Simulation summary

[hybrid DFT (HSE06)] MgPb3S2SeTe (space group I4mm) (remark: doubtful: it includes the strain energy of another functional's geometry): enthalpy of mixing ΔH_mix from the P4mm end members Pb4S2SeTe and Mg4S2SeTe = 43.56 meV/atom
[DFT (PBEsol)] Mg5Pb3S4Se2Te2 (space group #107) (remark: doubtful: the cell and its end members may not have kept one structure): enthalpy of mixing ΔH_mix from the P4mm end members Pb4S2SeTe and Mg4S2SeTe = 103.2 meV/atom